formula, space group, system, method, result
BiFeO₄, Cmmm, -, PBEsol+U, net magnetic moment 0.84 μB/atom
Zn₂Cd₃Se₂Te₃, Cm, "point defect Hg_Cd (next to 4 Se), 1 of 9 replaced", MS-PBEl, calculated widest gap near the Fermi level 0.459 eV; calculated gap between filled and empty levels 0.459 eV